1. MgCd2ZnSe4 in P-42m: PET-MAD-S 1.6 (machine-learned potential) incompressibility 51 GPa
2. CoNiSn2 in P21/m, no. 11: PET-OMat-S (machine-learned potential) incompressibility 110 GPa
3. Al7Mo6 in R-3m, no. 166: GGA-PBEsol incompressibility 181 GPa
4. BaGa2Se2Te2 in Cccm, no. 66: GGA-PBEsol incompressibility 27 GPa
5. LaIr2Ga2 in I4/mmm: r²SCAN incompressibility 127 GPa
6. Ag2CuIn2 in P-3m1, no. 164: MACE-MPA-0 (machine-learned potential) incompressibility 62 GPa
7. Be2HgSeTe3Zn in Pmm2, no. 25: PET-OMat-S (machine-learned potential) incompressibility 49 GPa
8. ZrV5 in Cmmm: GGA-PBEsol incompressibility 160 GPa
9. AgAl3Cd4 in P4/mmm, no. 123: GGA-PBEsol incompressibility 73 GPa
10. Ni5Cu3 in Cmmm: MACE-MPA-0 (machine-learned potential) incompressibility 168 GPa
11. O8SrTiV2 in P-3m1, no. 164: PET-MAD-S 1.6+D3(BJ) (machine-learned potential) incompressibility 80 GPa
12. Hf2NbTl in Cmcm, no. 63: GGA-PBEsol incompressibility 125 GPa
13. Y2Pt5Si2 in P4/mmm: GGA-PBEsol incompressibility 176 GPa
14. Ba2PdS in Fd-3m, no. 227: PET-OMat-S (machine-learned potential) incompressibility 34 GPa
15. Ru7Al2 in P-3m1: PET-OMat-S (machine-learned potential) incompressibility 236 GPa
16. CaINSr in P-6m2, no. 187: GGA-PBEsol incompressibility 51 GPa
17. Cd2Hg4Se3Te3 in P3m1, no. 156: PET-OMat-S (machine-learned potential) incompressibility 37 GPa
18. BiFO in R-3m, no. 166, on the lattice of HoOF: SevenNet-0 (machine-learned potential) incompressibility 245 GPa
19. Co3Si5Ta in Imm2, no. 44: MACE-MPA-0 (machine-learned potential) incompressibility 175 GPa
20. LiZnIn2 in R-3m: PET-MAD-S 1.6 (machine-learned potential) incompressibility 41 GPa
21. AlGaInSb3 in P3m1, no. 156: GGA-PBEsol incompressibility 48 GPa
22. F6K2Pd in Fm-3m, no. 225: GGA-PBEsol incompressibility 20 GPa
23. Sc4SiSe3 in Cmmm: GGA-PBEsol incompressibility 86 GPa
24. Li5HCl4 in I4/mmm: PET-MAD-S 1.6 (machine-learned potential) incompressibility 32 GPa
25. Ni5Ti in Cmmm, no. 65: SevenNet-l3i5 (machine-learned potential) incompressibility 184 GPa
26. Sr2AuCuP2 in P-6m2, on the lattice of Sr2NiCuP2: r²SCAN incompressibility 109 GPa
27. IrLiSe2 in P-3m1, no. 164, at 4 GPa: GGA-PBEsol incompressibility 87 GPa
28. Co4Cu4Pd4Pt in I4/m, no. 87: PET-OMat-S (machine-learned potential) incompressibility 165 GPa
29. Ba2Ni3Pt in R-3m, no. 166: MACE-MPA-0 (machine-learned potential) incompressibility 70 GPa
30. Cd3MgS3Se in P4/mmm: PET-MAD-S 1.6 (machine-learned potential) incompressibility 77 GPa
31. AuCuZn4 in C2/m, no. 12: PET-OMAD-S (machine-learned potential) incompressibility 117 GPa
32. HgMg3S4 in R3m: GAM incompressibility 52 GPa